Calculated properties

According to HSE06, La4W6O23F in Pc, No. 7 has a theoretical E_gap of 2.14 eV.
According to r²SCAN+rVV10, TlTbS2 in R-3m, No. 166 has an average volume per atom of 25.9 Å³ per atom.
According to r²SCAN, BiZr8Te15 in C2/m, No. 12 has a formation energy per atom of -0.95 eV per atom.
According to r²SCAN+U, PdWO4 in P-1, No. 2 has a bulk modulus K of 108 GPa.
According to r²SCAN, La2Ni3 in R-3m, No. 166 has a theoretical E_gap of 0.00 eV.
At the r²SCAN level, sodium germanide in I41/a, No. 88 shows an average volume per atom of 21.8 Å³ per atom.
At the HSEsol level, Mg7Cd8Zn16SnTe32 in P1 shows a theoretical band gap including spin-orbit coupling of 1.17 eV, a mass density of 5.30 g/cm^3 and an energy above the lowest-energy combination of other phases of 31 meV atom⁻¹.
According to r²SCAN, Ir5Si4 in P2/m, No. 10 has a theoretical E_gap of 0.00 eV.
At the r²SCAN level, Ir2Ga2Ge in P-3m1 shows a net spin moment of 0.00 μB/atom.
According to DD-RSH-CAM, as a correction to r²SCAN+rVV10, the Rb2BaMo2O8(0001) surface in R-3m, No. 166 (remark: the crystal distorts in a learned potential) has an ionization energy (IE) calculated with the DD-RSH-CAM hybrid functional of 7.73 eV and a DD-RSH-CAM electron affinity of -0.49 eV.
At the rev-vdW-DF2 level, WTeSe in P31c (remark: with spin-orbit coupling) shows an energy above the lowest-energy combination of other phases of 64 meV atom⁻¹.
At the r²SCAN level, Pd3Hg7 in Immm, No. 71 shows a formation energy per atom of -0.15 eV per atom.
At the r²SCAN level, MoCoB in Pnma shows a formation energy per atom of -0.38 eV per atom.
According to r²SCAN+rVV10, Cd30InRuTe24Se8 in Cmm2, No. 35 has a formation energy per atom of -0.51 eV per atom.
According to HSE06, zinc silicate in R-3, No. 148 has a theoretical minimum vertical gap between the valence and conduction bands of 4.83 eV. When Zn2SiO4 (R-3) is measured, the band gap is 5.4 eV (willemite).
According to r²SCAN, orthorhombic manganese phosphide in Pnma, No. 62 has a modulus of elasticity in shear of 116 GPa and an elastic modulus of 256 GPa.
According to r²SCAN+U, ZnFe2(SeO4)4 in P-1, No. 2 has an average volume per atom of 16.6 Å³ per atom.
At the RPBE level, the MnCo2Rh6(0001) surface in P-31m, No. 162 (slab: large) shows an E_ads(N) from RPBE of -0.10 eV, an E_ads(O) from RPBE of 0.65 eV and a DFT-RPBE ΔΔE_ads(N − O) of -0.75 eV.
At the r²SCAN level, the TiNi6Pt4ZnAl8(1110) surface in P4mm, No. 99 (remark: on the TiNi4Pt2ZnAl4 side of (1 1 10), C next to Ti, H to Pt and Ti) shows a kinetic barrier to dissociation of surface-bound CH4 with the r2SCAN meta-GGA of 0.77 eV, a kinetic barrier to dissociative adsorption of CH4 gas with the r2SCAN meta-GGA of 0.50 eV and a CH4 dissociation TS energy (r2SCAN) of 0.50 eV.
According to r²SCAN+U+rVV10, Na2Li3Fe5O10 in Pmmn, No. 59 has a largest atomic magnetic moment of 3.92 Bohr magnetons, a spontaneous magnetization of 0.00 T and an energy of the lowest non-ferromagnetic order relative to the ferromagnetic state of -81.8 meV per magnetic atom.
At the r²SCAN+D3 level, Ti2Sb3S4 in P-1, No. 2 shows a modulus of elasticity in shear of 17 GPa and an elastic modulus of 43 GPa.
According to r²SCAN, La3Y3O8(NO3)2 in P-1, No. 2 has a surface energy weighted by Wulff facet area fractions of 0.33 J/m², a Wulff area fraction of the main facet family of 38 %, a flatness of the Wulff polyhedron of 1.26, an elongation of the Wulff polyhedron of 1.85, a degree of sphericity of the equilibrium crystal habit of 0.78 and a ΔEf (5 nm particle) of -2.602 eV per atom.
At the a search for surface states (r²SCAN+rVV10) level, Ag2HgSiTe2Se2 in C2, No. 5 (remark: may differ on a face or cut of like energy; a narrow gap among heavy atoms, without spin-orbit coupling) shows a theoretical Eg(surface, semilocal) of 0.58 eV.
According to HSE06, Sr3Po2Br2 in R-3m, No. 166 has a theoretical E_gap of 2.92 eV.
According to HSE06, Bi2GeO5 in Cmc21 has a net spin moment of 0.00 μB/atom.
According to r²SCAN+rVV10, the yttrium sesquicarbide(321) surface in I-43d, No. 220 has an E_surf of 1.50 J/m².
At the PBEsol level, Ti5SiSb3 in P63/mcm shows a formation energy per atom of -0.68 eV per atom.
According to r²SCAN, Pd2AuAs6 in Pca21 has a formation energy per atom of -0.23 eV per atom.
According to r²SCAN, Ta3Re3N in Fd-3m, No. 227 has a mass density of 17.93 g/cm^3, an energy above the lowest-energy combination of other phases of 188 meV atom⁻¹, an energy of cohesion of 7.82 eV per atom and a DOS at the Fermi level of 0.93 per eV per atom.
According to r²SCAN, the Hf3SnO7(010) surface in Pca21, No. 29 has an E_surf of 0.11 J/m².
According to r²SCAN, the SrCa3Lu8O16(010) surface in Pmc21, No. 26 has an E_surf of 1.04 J/m².
At the r²SCAN level, Pt2TiAl in P63/mmc shows a formation energy per atom of -1.06 eV per atom.